At the r²SCAN level, PbSnSSe (space group R-3m) shows a formation energy of -0.54 eV/atom.